PBE0-D3(BJ)/SMD//B3LYP-D4 predicts that the aqueous cleavage of the Si-Ge bond of SiF3-Ge(GeH3)3 (a cluster model of SiGe) by OH⁻ (3 further explicit waters, etchant at 1 mol/L, associative path) (remark: this method missed its lab check; in ωB97M-V/SMD it lies below a neighboring minimum, so is no barrier from that side) has a Gibbs energy of the fifth transition state relative to the separated reactants (H transfer, 25 °C) of -46.6 kJ/mol.
r²SCAN-D4/SMD//B3LYP-D4 gives the aqueous oxidation of the Ge-Si bond of Ge(OH)3-SiH3 (a cluster model of SiGe) by peracetic acid with HF (3 further explicit waters, etchant at 1 mol/L, its parts already together, multistep oxidation) (remark: this method missed its lab check; no saddle was found, so a constrained structure stands in for it) a Gibbs energy of the fifth transition state relative to the separated reactants (Si-O forms, 25 °C) of -5.4 kJ/mol and a Gibbs energy of the seventh transition state relative to the separated reactants (Si-F breaks and H transfer, 25 °C) of 29.7 kJ/mol.